formula  symmetry  case  functional  remark  substitution energy E_sub [eV]
ZrSe3  P21/m  Co substituting for Se (site 2 of 3), 1 in 24  DFT-r2SCAN  doubtful: it includes the strain energy of another functional's geometry  1.12
Ta3V2C5  C2/m  B substituting for C (next to 3 Ta and 3 V), 1 in 15  DFT-HSE06  -  0.07
Ge8S3Se4Te  Cm, no. 8  point defect P_Se (site 2 of 4), 1 out of 12  PET-OMAD-S (machine-learned potential)  -  0.61
cubic tantalum(IV) carbide  -  point defect Bi_Ta, 1 out of 27  DFT-HSE06  -  7.75
SrB2PtO6  R-3, no. 148  point defect Co_B, 1 out of 8  DFT-HSE06  doubtful: two programs disagree under PBEsol  4.07
SrAg6Sn2  P4/mmm  Pd substituting for Ag (14-fold site), 1 in 24  r2SCAN+SOC  doubtful: it includes the strain energy of another functional's geometry  -0.42
K3Ta2PbO9  P-3m1  Rb substituting for K (site 1 of 2), 1 in 6  DFT-PBEsol  -  0.30
AlAu5Mn  P4/mmm, no. 123  point defect Re_Mn, 1 out of 4  BEEF-vdW  doubtful: it includes the strain energy of another functional's geometry  3.17